DFT results

Cu₆TaNbTe₈ (F4̄3m, #216) (temperature: 900, bands: hse06, carriers: electrons, doping: 19) was studied in AMSET without the carriers' screening of phonons (r2SCAN's bands fitted to HSE06's, with spin-orbit coupling), where its electron mobility at 900 K (AMSET) equals 19 cm²/(V s), its electron drift mobility along the second-best axis at T = 900 K from AMSET equals 19 cm²/(V s), its relative contribution of polar optical phonons to electron scattering in the pure crystal at 900 K equals 79 %, its polar optical phonon scattering rate of electrons in the pure crystal at 900 K equals 41.4 per ps, its AMSET carrier mobility at an n-type doping level of 10¹⁹ cm⁻³ and T = 900 K equals 11 cm²/(V s) and its electrical conductivity at an electron concentration of 10¹⁹ cm⁻³ and 900 K (AMSET) equals 18 S/cm.
Au₃NbTe₄ (Fmm2, #42) was studied in AMSET without the carriers' screening of phonons (r2SCAN's bands fitted to HSE06's, with spin-orbit coupling), where its electron mobility at 900 K (AMSET) equals 36 cm²/(V s), its AMSET-calculated power factor (PF) at 900 K, maximised over electron concentration equals 20.7 μW/(cm K²), its n-type Seebeck coefficient S (10¹⁹ cm⁻³, 900 K, AMSET) equals -426 uV/K, its peak dimensionless figure of merit for electron carriers at 900 K with an assumed phonon thermal conductivity κ_ph equals 1.26, its electron drift mobility along the second-best axis at T = 900 K from AMSET equals 42 cm²/(V s) and its polar optical phonon scattering rate of electrons in the pure crystal at 900 K equals 45.7 per ps.
SnGeSeS (Pmc2₁, #26) (temperature: 900, bands: hse06, carriers: electrons, doping: 19) was studied in AMSET without the carriers' screening of phonons (r2SCAN's bands fitted to HSE06's, with spin-orbit coupling), where its electron mobility at 900 K (AMSET) equals 20 cm²/(V s), its electron drift mobility along the second-best axis at T = 900 K from AMSET equals 23 cm²/(V s), its relative contribution of polar optical phonons to electron scattering in the pure crystal at 900 K equals 91 %, its polar optical phonon scattering rate of electrons in the pure crystal at 900 K equals 184.2 per ps, its AMSET carrier mobility at an n-type doping level of 10¹⁹ cm⁻³ and T = 900 K equals 19 cm²/(V s) and its electrical conductivity at an electron concentration of 10¹⁹ cm⁻³ and 900 K (AMSET) equals 31 S/cm.
Within AMSET without the carriers' screening of phonons (r2SCAN's bands fitted to HSE06's, with spin-orbit coupling), LaCuZnP₂ (P3m1, #156) (temperature: 900, bands: hse06, carriers: electrons, doping: 19) is found to have an electron mobility at 900 K (AMSET) of 43 cm²/(V s), an electron drift mobility along the second-best axis at T = 900 K from AMSET of 39 cm²/(V s), a relative contribution of polar optical phonons to electron scattering in the pure crystal at 900 K of 85 %, a polar optical phonon scattering rate of electrons in the pure crystal at 900 K of 86.8 per ps, an AMSET carrier mobility at an n-type doping level of 10¹⁹ cm⁻³ and T = 900 K of 41 cm²/(V s) and an electrical conductivity at an electron concentration of 10¹⁹ cm⁻³ and 900 K (AMSET) of 84 S/cm.
Cu₂ZnO₄ (I4₁/amd, #141) was studied in AMSET without the carriers' screening of phonons (r2SCAN's bands fitted to HSE06's, with spin-orbit coupling), where its electron mobility at 900 K (AMSET) equals 5 cm²/(V s), its AMSET-calculated power factor (PF) at 900 K, maximised over electron concentration equals 25.1 μW/(cm K²), its n-type Seebeck coefficient S (10¹⁹ cm⁻³, 900 K, AMSET) equals -594 uV/K, its peak dimensionless figure of merit for electron carriers at 900 K with an assumed phonon thermal conductivity κ_ph equals 1.26, its electron drift mobility along the second-best axis at T = 900 K from AMSET equals 7 cm²/(V s) and its polar optical phonon scattering rate of electrons in the pure crystal at 900 K equals 253.1 per ps.
Within AMSET without the carriers' screening of phonons (r2SCAN's bands fitted to HSE06's, with spin-orbit coupling), MgSb2O4 (P42/mbc) (temperature: 900, bands: hse06, carriers: electrons, doping: 19) is found to have an electron mobility at 900 K (AMSET) of 2 cm²/(V s), an electron drift mobility along the second-best axis at T = 900 K from AMSET of 1 cm²/(V s), a relative contribution of polar optical phonons to electron scattering in the pure crystal at 900 K of 94 %, a polar optical phonon scattering rate of electrons in the pure crystal at 900 K of 671.2 per ps, an AMSET carrier mobility at an n-type doping level of 10¹⁹ cm⁻³ and T = 900 K of 2 cm²/(V s) and an electrical conductivity at an electron concentration of 10¹⁹ cm⁻³ and 900 K (AMSET) of 3 S/cm.
MgCd7Te16 (P-1) was studied in AMSET without the carriers' screening of phonons (r2SCAN's bands fitted to HSE06's, with spin-orbit coupling), where its electron mobility at 900 K (AMSET) equals 11 cm²/(V s), its AMSET-calculated power factor (PF) at 900 K, maximised over electron concentration equals 12.0 μW/(cm K²), its n-type Seebeck coefficient S (10¹⁹ cm⁻³, 900 K, AMSET) equals -462 uV/K, its peak dimensionless figure of merit for electron carriers at 900 K with an assumed phonon thermal conductivity κ_ph equals 0.86, its electron drift mobility along the second-best axis at T = 900 K from AMSET equals 11 cm²/(V s) and its polar optical phonon scattering rate of electrons in the pure crystal at 900 K equals 209.4 per ps.
Se₂S (C2, #5) (temperature: 900, bands: hse06, carriers: electrons, doping: 19) was studied in AMSET without the carriers' screening of phonons (r2SCAN's bands fitted to HSE06's, with spin-orbit coupling), where its electron mobility at 900 K (AMSET) equals 6 cm²/(V s), its electron drift mobility along the second-best axis at T = 900 K from AMSET equals 4 cm²/(V s), its relative contribution of polar optical phonons to electron scattering in the pure crystal at 900 K equals 27 %, its polar optical phonon scattering rate of electrons in the pure crystal at 900 K equals 74.2 per ps, its AMSET carrier mobility at an n-type doping level of 10¹⁹ cm⁻³ and T = 900 K equals 5 cm²/(V s) and its electrical conductivity at an electron concentration of 10¹⁹ cm⁻³ and 900 K (AMSET) equals 8 S/cm.
Within AMSET without the carriers' screening of phonons (r2SCAN's bands fitted to HSE06's, with spin-orbit coupling), vanadium pentoxide (P4/n, #85) (temperature: 900, bands: hse06, carriers: electrons, doping: 19) is found to have an electron mobility at 900 K (AMSET) of 2 cm²/(V s), an electron drift mobility along the second-best axis at T = 900 K from AMSET of 3 cm²/(V s), a relative contribution of polar optical phonons to electron scattering in the pure crystal at 900 K of 96 %, a polar optical phonon scattering rate of electrons in the pure crystal at 900 K of 468.8 per ps, an AMSET carrier mobility at an n-type doping level of 10¹⁹ cm⁻³ and T = 900 K of 2 cm²/(V s) and an electrical conductivity at an electron concentration of 10¹⁹ cm⁻³ and 900 K (AMSET) of 3 S/cm.
Within AMSET, without screening, in r2SCAN with spin-orbit coupling, mercury sulfide (Pnma, #62) (temperature: 900, carriers: electrons, doping: 19) is found to have an electron mobility at 900 K (AMSET) of 9 cm²/(V s), an n-type Seebeck coefficient S (10¹⁹ cm⁻³, 900 K, AMSET) of -458 uV/K and an AMSET-calculated power factor (PF) at 900 K, maximised over electron concentration of 13.5 μW/(cm K²).
Within AMSET without the carriers' screening of phonons (r2SCAN's bands fitted to HSE06's, with spin-orbit coupling), actinium phosphide (Fm3̄m, #225) (temperature: 900, bands: hse06, carriers: electrons, doping: 19) is found to have an electron mobility at 900 K (AMSET) of 42 cm²/(V s), an electron drift mobility along the second-best axis at T = 900 K from AMSET of 42 cm²/(V s), a relative contribution of polar optical phonons to electron scattering in the pure crystal at 900 K of 95 %, a polar optical phonon scattering rate of electrons in the pure crystal at 900 K of 165.1 per ps, an AMSET carrier mobility at an n-type doping level of 10¹⁹ cm⁻³ and T = 900 K of 41 cm²/(V s) and an electrical conductivity at an electron concentration of 10¹⁹ cm⁻³ and 900 K (AMSET) of 84 S/cm.
Cu₃Au₃Ta₂Te₈ (R3m, #160) (temperature: 900, bands: hse06, carriers: electrons, doping: 19) was studied in AMSET without the carriers' screening of phonons (r2SCAN's bands fitted to HSE06's, with spin-orbit coupling), where its electron mobility at 900 K (AMSET) equals 10 cm²/(V s), its electron drift mobility along the second-best axis at T = 900 K from AMSET equals 9 cm²/(V s), its relative contribution of polar optical phonons to electron scattering in the pure crystal at 900 K equals 81 %, its polar optical phonon scattering rate of electrons in the pure crystal at 900 K equals 62.5 per ps, its AMSET carrier mobility at an n-type doping level of 10¹⁹ cm⁻³ and T = 900 K equals 6 cm²/(V s) and its electrical conductivity at an electron concentration of 10¹⁹ cm⁻³ and 900 K (AMSET) equals 10 S/cm.
2H-tungsten ditelluride (P6₃/mmc, #194) (temperature: 900, bands: hse06, carriers: electrons, doping: 19) was studied in AMSET without the carriers' screening of phonons (r2SCAN's bands fitted to HSE06's, with spin-orbit coupling), where its electron mobility at 900 K (AMSET) equals 124 cm²/(V s), its electron drift mobility along the second-best axis at T = 900 K from AMSET equals 159 cm²/(V s), its relative contribution of polar optical phonons to electron scattering in the pure crystal at 900 K equals 68 %, its polar optical phonon scattering rate of electrons in the pure crystal at 900 K equals 15.9 per ps, its AMSET carrier mobility at an n-type doping level of 10¹⁹ cm⁻³ and T = 900 K equals 79 cm²/(V s) and its electrical conductivity at an electron concentration of 10¹⁹ cm⁻³ and 900 K (AMSET) equals 127 S/cm.
Within AMSET without the carriers' screening of phonons (r2SCAN's bands fitted to HSE06's, with spin-orbit coupling), NaCu₃TiSe₄ (P4̄3m, #215) (temperature: 900, bands: hse06, carriers: electrons, doping: 19) is found to have an electron mobility at 900 K (AMSET) of 3 cm²/(V s), an electron drift mobility along the second-best axis at T = 900 K from AMSET of 3 cm²/(V s), a relative contribution of polar optical phonons to electron scattering in the pure crystal at 900 K of 79 %, a polar optical phonon scattering rate of electrons in the pure crystal at 900 K of 170.2 per ps, an AMSET carrier mobility at an n-type doping level of 10¹⁹ cm⁻³ and T = 900 K of 2 cm²/(V s) and an electrical conductivity at an electron concentration of 10¹⁹ cm⁻³ and 900 K (AMSET) of 4 S/cm.
aluminum antimonide (P6₃mc, #186) was studied in AMSET without the carriers' screening of phonons (r2SCAN's bands fitted to HSE06's, with spin-orbit coupling), where its electron mobility at 900 K (AMSET) equals 92 cm²/(V s), its AMSET-calculated power factor (PF) at 900 K, maximised over electron concentration equals 118.4 μW/(cm K²), its n-type Seebeck coefficient S (10¹⁹ cm⁻³, 900 K, AMSET) equals -497 uV/K, its peak dimensionless figure of merit for electron carriers at 900 K with an assumed phonon thermal conductivity κ_ph equals 3.12, its electron drift mobility along the second-best axis at T = 900 K from AMSET equals 116 cm²/(V s) and its polar optical phonon scattering rate of electrons in the pure crystal at 900 K equals 34.8 per ps.
Within AMSET without the carriers' screening of phonons (r2SCAN's bands fitted to HSE06's, with spin-orbit coupling), LuAu₃O₆ (C2/m, #12) (temperature: 900, bands: hse06, carriers: electrons, doping: 19) is found to have an electron mobility at 900 K (AMSET) of 1 cm²/(V s), an electron drift mobility along the second-best axis at T = 900 K from AMSET of 1 cm²/(V s), a relative contribution of polar optical phonons to electron scattering in the pure crystal at 900 K of 92 %, a polar optical phonon scattering rate of electrons in the pure crystal at 900 K of 828.3 per ps, an AMSET carrier mobility at an n-type doping level of 10¹⁹ cm⁻³ and T = 900 K of 1 cm²/(V s) and an electrical conductivity at an electron concentration of 10¹⁹ cm⁻³ and 900 K (AMSET) of 2 S/cm.